According to r²SCAN+rVV10, non-crystalline Si0.63Sr0.37O0.73N0.6 (remark: a learned potential made the glass) has a material density of 3.562 g/cm³, a Young modulus of 101 GPa, a mean number of nearest neighbours around a cation of 5.03, a mean bond distance of 2.174 Å and a formation energy of -2.27 eV atom⁻¹.

At the r2SCAN meta-GGA level, non-crystalline SiO2–B2O3–P2O5 (73.4 mol% SiO2, 14.6 mol% B2O3, 12 mol% P2O5) (remark: a learned potential made the glass) shows a static dielectric constant of 3.87.